Computed values

compound; case; functional; remark; potential energy with respect to the substrate at rest and the projectile at infinite separation [eV]
Pt(111) without adsorbates; one impact of a neutral 4 eV Xe atom, 45° off-normal incidence, aimed along a line 1.61 Å from one top-layer Pt atom and 1.20 Å from another, substrate temperature 0 K, at the instant of maximum force on the projectile; r2SCAN+rVV10 on r2SCAN geometries; "not checked against measurements; one trajectory, not a mean"; 0.89
W(100) without adsorbates; one impact of a neutral 8 eV He atom, incident along the normal, on a line that passes 0.81 Å from W at the top and 1.67 Å from W 1.5 Å below the top, slab at 0 K, at the moment of the greatest force on the projectile; r2SCAN+rVV10 on r2SCAN geometries; "not checked against measurements; one trajectory, not a mean"; 5.73
rearranged form of amorphous SiO2 with F; one impact of a neutral 15 eV Ar atom, incident along the normal, on a line that passes 0.56 Å from F 1.4 Å below the top and 0.92 Å from Si 2.3 Å below the top, slab at 0 K, at the moment of the greatest force on the projectile; RPBE on r2SCAN geometries; "not checked against measurements; one trajectory, not a mean; a learned potential made the glass"; 5.74
p(2×2) asymmetric-dimer model of clean Si(100); one impact of a neutral 50 eV Ar atom, incident at 75° from the normal, on a line that passes 1.56 Å from Si at the top and 1.55 Å from Si 0.7 Å below the top, slab at 0 K, at the moment of the greatest force on the projectile; RPBE on r2SCAN geometries; "not checked against measurements; one trajectory, not a mean"; 4.54
free sheet of graphene; one impact of a neutral 35 eV Ar atom, incident along the normal, aimed at a point 0.1 Å from the middle of the widest gap between the top atoms, on a line that passes 1.32 Å from C at the top and 1.36 Å from C at the top, slab at 0 K, at the moment of the greatest force on the projectile; r²SCAN; "not checked against measurements; one trajectory, not a mean"; 18.95
clean monoclinic HfO2(-111) surface; one impact of a neutral 50 eV Ar atom, incident along the normal, on a line that passes 0.80 Å from O 1.2 Å below the top and 1.59 Å from Hf 1.2 Å below the top, slab at 0 K, at the moment of the greatest force on the projectile; r²SCAN; "not checked against measurements; one trajectory, not a mean"; 21.40
bare Cu(111); one impact of a neutral 25 eV Ar atom, incident along the normal, aimed at a point 0.1 Å from the middle of the widest gap between the top atoms, on a line that passes 1.36 Å from Cu at the top and 1.47 Å from Cu at the top, slab at 0 K, at the moment of the greatest force on the projectile; r2SCAN+rVV10 on r2SCAN geometries; "not checked against measurements; one trajectory, not a mean"; 12.91
bare Mo(110); one impact of a neutral 25 eV Ar atom, incident along the normal, on a line that passes 1.56 Å from Mo at the top and 1.68 Å from Mo at the top, slab at 0 K, at the moment of the greatest force on the projectile; RPBE on r2SCAN geometries; "not checked against measurements; one trajectory, not a mean"; 14.94
single-layer MoS2 nanosheet; one impact of a neutral 50 eV Ar atom, incident along the normal, aimed at a point 0.1 Å from the highest atom, which is S, on a line that passes 0.10 Å from S at the top and 1.73 Å from Mo 1.6 Å below the top, slab at 0 K, at the moment of the greatest force on the projectile; RPBE on r2SCAN geometries; "not checked against measurements; one trajectory, not a mean"; 24.02